Calculated properties

- BaSrLa2Pt8 [Immm]: PET-MAD-S 1.6 (machine-learned potential) lowest optical-branch frequency at the BZ center (negative for an imaginary mode) 36.18 cm^-1
- ordered Cd<sub>0.2</sub>Mg<sub>0.4</sub>Zn<sub>0.4</sub>Se [R3m]: DFT (r2SCAN) lowest optical-branch frequency at the BZ center (negative for an imaginary mode) 27.25 cm^-1
- As<sub>2</sub>MgP<sub>2</sub> [P2<sub>1</sub>/c]: hybrid DFT (HSE06) calculated VBM–CBM gap 0.77 eV
- CrSi2-type tantalum digermanide: PET-OMat-S (machine-learned potential) ΔH<sub>f</sub> -0.23 eV/atom
- Ca2Si3O8 [C2/m]: DFT (PBEsol) ΔH<sub>f</sub> -2.95 eV/atom
- AsGaIn<sub>3</sub>N<sub>3</sub> [P3m1]: hybrid DFT (HSE06) bulk modulus B<sub>0</sub> 111 GPa
- ordered ScClI<sub>1.5</sub>Br<sub>0.5</sub> [P1]: PET-OMat-S+D3(BJ) (machine-learned potential) ΔH<sub>f</sub> -1.92 eV/atom
- Nb2ZnC [P63/mmc], +1% biaxial strain in the (10-10) plane: WC V/N 14.4 A^3/atom